Computed values

At the r2SCAN+D3(BJ) level, alpha-BeCl2 (Ibam) (+4.5% uniaxial strain along [001]) shows a longest Be–neighbour distance in the first coordination sphere of 2.044 Å and an average lateral strain of -0.657 %.
According to DFT-PBE, BeZnO2 (Pmn21) (-3% biaxial strain in the (001) plane) has a longest Be–neighbour distance in the first coordination sphere of 1.732 Å and an out-of-plane strain normal to (001) of 2.510 %.
At the r2SCAN+D3(BJ) level, Be4I5Br3 (P1) (at 0.5 GPa) shows a longest Be–neighbour distance in the first coordination sphere of 2.416 Å and a change in cell volume of -4.761 %.
According to DFT-PBE, Be10ZnCdO12 (P1) (+1% biaxial strain in the (010) plane) has a longest Be–neighbour distance in the first coordination sphere of 1.866 Å and an out-of-plane strain normal to (010) of -0.735 %.
According to DFT-PBEsol, Be2Zn2STe3 (Cm) (+1% biaxial strain in the (001) plane) has a longest Be–neighbour distance in the first coordination sphere of 2.137 Å and an out-of-plane strain normal to (001) of -0.787 %.
At the PBE+D3(BJ) level, SiS2-type beryllium dibromide (-3.6% uniaxial strain along [001]) shows a longest Be–neighbour distance in the first coordination sphere of 2.180 Å and an average lateral strain of 0.889 %.
According to DFT-PBEsol, BeHg2Zn (P2_1) (-1.5% uniaxial strain along [001]) has a longest Be–neighbour distance in the first coordination sphere of 2.569 Å and an average lateral strain of 0.354 %.